Simulation summary

At the HSE06 on r2SCAN geometries level, an O atom (bonded to 2 In and 1 Zn; 2.28 Å from the defect) at an O vacancy holding one H (charge +1; as H on metal; the missing O was bonded to 1 In and 3 Zn; nearest metals Zn at 1.9 Å, Zn at 2.3 Å, In at 2.6 Å, Zn at 2.9 Å and Ga at 3.2 Å) in a-InGaZnO4 cooled at a rate of 270 × 10¹² K/s (remark: such values missed their lab check; a learned potential made the glass; includes a lasting rearrangement of the glass) shows a ¹⁷O quadrupolar coupling constant C_Q of 6.05 MHz.